First-principles data

Crystal; Method; Remark; Single-path rate of place exchange between adatom and surface atom at 25 °C [s⁻¹]; Single-path rate of place exchange between adatom and surface atom at 100 °C [s⁻¹]; Single-path rate of place exchange between adatom and surface atom at 250 °C [s⁻¹]; Single-path rate of place exchange between adatom and surface atom at 400 °C [s⁻¹]
lone Co adatom on the Si-alloyed Cu(100) surface, with Si in 25% of top-layer sites; transition-state theory on r2SCAN+rVV10; "not checked against measurements; the adatom is metastable, as it's lower once it enters or rearranges the surface; the added element's arrangement is assumed; the prefactor is assumed, and may be tenfold off"; 3e+07; 3.3e+08; 5.3e+09; 2.4e+10
a single Mo adatom on W(110) with Ni in a quarter of its top layer; transition-state theory on RPBE with r2SCAN+rVV10's prefactor; "not checked against measurements; the added element's arrangement is assumed; the prefactor is assumed, and may be tenfold off"; 1.2e-10; 3.9e-06; 0.54; 380
a single Co adatom on Ru(0001) with In in a quarter of its top layer; transition-state theory on PBEsol; "not checked against measurements; the added element's arrangement is assumed; the prefactor is assumed, and may be tenfold off"; 6e-17; 3.7e-11; 0.00015; 0.66
a single Ru adatom on Co(0001) with Ti in a quarter of its top layer; transition-state theory on r2SCAN+rVV10 with RPBE's prefactor; "not checked against measurements; the added element's arrangement is assumed; the prefactor is assumed, and may be tenfold off"; 1.4e-06; 0.0068; 100; 21000
a single Cu adatom on one layer of pseudomorphic Ag on Mo(110); transition-state theory on PBEsol with r2SCAN+rVV10's prefactor; "not checked against measurements; the clean slab's structure differs between functionals; the added element's arrangement is assumed; the prefactor is assumed, and may be tenfold off"; 0.00036; 0.54; 2200; 230000
lone Mo adatom on the Ga-alloyed Ta(110) surface, with Ga in 25% of top-layer sites; transition-state theory on r2SCAN+rVV10; "not checked against measurements; the added element's arrangement is assumed; the prefactor is assumed, and may be tenfold off"; 6.3e-08; 0.00063; 23; 7900
isolated Ir adatom on Ir(111) with 0.25 ML of Zr substituted into the surface layer; transition-state theory on r2SCAN+rVV10; "not checked against measurements; functionals disagree on its spin; the added element's arrangement is assumed; the prefactor is assumed, and may be tenfold off"; 1.7e-09; 2.7e-05; 1.8; 810
Ir_1 on Rh(110); transition-state theory on PBEsol; "the same calculation in r2SCAN+rVV10 missed its lab check on barriers; functionals disagree on its spin; the prefactor is assumed, and may be tenfold off"; 0.062; 30; 33000; 1.6e+06